Simulation summary

formula; case; theory; remark; result
amorphous InGaZnO4; "In atom (neighbours O at 2.13, 2.19, 2.20, 2.20 and 2.27 Å; H at 1.94 Å; nearest metal Zn at 3.15 Å; 1.94 Å from the defect) at an O vacancy holding two H (charge +2; as one H on metal and a hydroxyl; the missing O was bonded to 3 In and 1 Ga; nearest metals In at 2.1 Å, In at 2.2 Å, Ga at 2.3 Å, In at 2.4 Å and Ga at 3.4 Å)"; r2SCAN; "such values missed their lab check, which had only other elements; a learned potential made the glass"; "C_Q(¹¹⁵In) -137 MHz; EFG asymmetry parameter η 0.23"
amorphous In-Ga-Zn oxide (In:Ga:Zn = 4:2:3); "In atom (bonded to 4 O; to 5 O without the defect; 2.07 Å from the defect) at an O vacancy (charge 0; the missing O was bonded to 1 In, 1 Ga and 1 Zn; nearest metals Ga at 1.5 Å, Zn at 1.6 Å, In at 2.1 Å, In at 3.2 Å and In at 3.4 Å)"; HSE06 on r2SCAN geometries; "such values missed their lab check, which had only other elements; a learned potential made the glass"; C_Q(¹¹⁵In) -317 MHz
amorphous In-Ga-O with In:Ga = 3:1; In atom (bonded to 6 O at 2.04 to 2.36 Å), pristine, quenched model 1; HSE06 on r2SCAN geometries; "such values missed their lab check, which had only other elements; a learned potential made the glass"; C_Q(¹¹⁵In) -337 MHz
amorphous In-Ga-Zn oxide (In:Ga:Zn = 5:1:3); "In atom (neighbours O at 2.03, 2.10, 2.25 and 2.26 Å; H at 1.85 Å; nearest metal Zn at 3.10 Å; 1.85 Å from the defect) at an O vacancy holding one H (charge +1; as H on metal; the missing O was bonded to 3 In and 1 Zn; nearest metals In at 1.9 Å, In at 2.5 Å, In at 2.5 Å, Zn at 2.6 Å and In at 3.3 Å)"; HSE06 on r2SCAN geometries; "such values missed their lab check, which had only other elements; a learned potential made the glass; includes a lasting rearrangement of the glass"; "C_Q(¹¹⁵In) -289 MHz; EFG asymmetry parameter η 0.46"
non-crystalline In–Ga–Zn oxide with [In]:[Ga]:[Zn] = 3:1:2; "In atom (with a share of the trapped electrons; neighbours O at 2.11, 2.18 and 2.29 Å; nearest metal Zn at 2.67 Å; 4.36 Å from the defect) at interstitial H (charge -1; as a hydroxyl; nearest metals Ga at 2.3 Å, In at 2.7 Å, In at 2.7 Å, Zn at 3.1 Å and In at 3.2 Å)"; LAK on r2SCAN geometries; "such values missed their lab check, which had only other elements; a learned potential made the glass; metals trap two of the electrons, and in HSE06 such forms are almost never as stable as charge +1; includes a lasting rearrangement of the glass"; "C_Q(¹¹⁵In) -380 MHz; EFG asymmetry parameter η 0.71"
amorphous In-Ga-Zn oxide (In:Ga:Zn = 3:1:1); "In atom (bonded to 5 O; 3.74 Å from the defect) at an O vacancy holding one H (charge -1; as H on metal; the missing O was bonded to 2 In and 2 Zn; nearest metals Ga at 1.6 Å, In at 1.6 Å, Zn at 2.1 Å, Ga at 3.2 Å and Zn at 3.4 Å)"; LAK on r2SCAN geometries; "such values missed their lab check, which had only other elements; a learned potential made the glass; it may ionize in a larger cell; metals trap two of the electrons, and in HSE06 such forms are almost never as stable as charge +1"; C_Q(¹¹⁵In) 312 MHz
amorphous In-Ga-Zn oxide (In:Ga:Zn = 2:1:1); "In atom (bonded to 5 O; 2.83 Å from the defect) at interstitial H (charge +1; as a hydroxyl; nearest metals Zn at 2.2 Å, Ga at 2.4 Å, Zn at 2.4 Å, In at 2.6 Å and In at 2.8 Å)"; HSE06 on r2SCAN geometries; "such values missed their lab check, which had only other elements; a learned potential made the glass"; C_Q(¹¹⁵In) -185 MHz
non-crystalline In–Ga–Zn oxide with [In]:[Ga]:[Zn] = 1:3:2; "In atom (bonded to 5 O and 1 H; to 6 O without the defect; 2.03 Å from the defect) at an O vacancy holding two H (charge 0; as two H on metals; the missing O was bonded to 1 In, 1 Ga and 2 Zn; nearest metals Zn at 1.7 Å, Ga at 1.9 Å, Zn at 2.3 Å, In at 2.4 Å and Zn at 3.5 Å)"; LAK on r2SCAN geometries; "such values missed their lab check, which had only other elements; a learned potential made the glass"; C_Q(¹¹⁵In) 144 MHz
non-crystalline In–Ga–Zn oxide with [In]:[Ga]:[Zn] = 10:1:1; "In atom (bonded to 4 O; to 5 O without the defect; 3.04 Å from the defect) at an O vacancy (charge 0; the missing O was bonded to 4 In; nearest metals In at 2.0 Å, In at 2.0 Å, In at 2.5 Å, In at 3.0 Å and Zn at 3.4 Å)"; LAK on r2SCAN geometries; "such values missed their lab check, which had only other elements; a learned potential made the glass; it may ionize in a larger cell"; C_Q(¹¹⁵In) -321 MHz
In2O3 in the amorphous state; In atom (bonded to 6 O at 2.03 to 2.32 Å), pristine, quenched model 2; r2SCAN with semicore states; "such values missed their lab check, which had only other elements; a learned potential made the glass"; C_Q(¹¹⁵In) -265 MHz
non-crystalline In–Ga–Zn oxide with [In]:[Ga]:[Zn] = 1:1:2; "In atom (bonded to 4 O and 1 H; to 5 O without the defect; 1.90 Å from the defect) at an O vacancy holding one H (charge +1; as H on metal; the missing O was bonded to 2 In and 2 Zn; nearest metals Zn at 1.9 Å, In at 2.1 Å, In at 2.5 Å, Zn at 3.0 Å and Ga at 3.4 Å)"; HSE06 on r2SCAN geometries; "such values missed their lab check, which had only other elements; a learned potential made the glass"; C_Q(¹¹⁵In) 160 MHz
non-crystalline In–Ga–Zn oxide with [In]:[Ga]:[Zn] = 2:1:2; "In atom (neighbours O at 2.00, 2.06, 2.08 and 2.12 Å; nearest metal Ga at 3.15 Å; 2.1 Å from the defect) at an O vacancy (charge +2; the missing O was bonded to 3 In and 1 Zn; nearest metals In at 2.1 Å, Zn at 2.1 Å, In at 2.3 Å, In at 2.7 Å and In at 3.3 Å)"; HSE06 on r2SCAN geometries; "such values missed their lab check, which had only other elements; a learned potential made the glass"; "C_Q(¹¹⁵In) -321 MHz; EFG asymmetry parameter η 0.73"